Simulation summary

Q: What does PBEsol give for a (11-20) slab of LaGa2 (thickness ≈ 8 Å)?
A: The lattice constant a is 4.368 Å, the cell parameter along the b axis is 7.440 Å, the mean NN distance is 2.741 Å and the vertical height h between the lowest and highest atoms is 6.478 Å.